DFT results

At the r2SCAN level, Ag4GePd4 (space group I4/mmm, #139) (remark: without LO-TO splitting) shows a highest optical phonon frequency at Γ of 187 cm^-1. According to BLYP, PRhRu (space group F-43m, #216) (remark: without LO-TO splitting) has a highest optical phonon frequency at Γ of 298 cm^-1. At the r2SCAN level, Ca2GaSbO6 (space group C2/m) (remark: without LO-TO splitting) shows a highest optical phonon frequency at Γ of 775 cm^-1. At the r2SCAN level, Zn2SSe (space group I-42d) (remark: without LO-TO splitting) shows a highest optical phonon frequency at Γ of 312 cm^-1.